Calculated properties

gaseous SbMe2Ph, name: dimethyl(phenyl)antimony | ωB97M-V//ωB97X-D3(BJ) | Sb 5p share of the orbital emptied by vertical ionization 59 % | C 2p share of the orbital emptied by vertical ionization 17 % | Sb 5s share of the orbital emptied by vertical ionization 15 % | H 1s share of the orbital emptied by vertical ionization 5 % | root-mean-square radius of the orbital emptied by vertical ionization 1.9 Å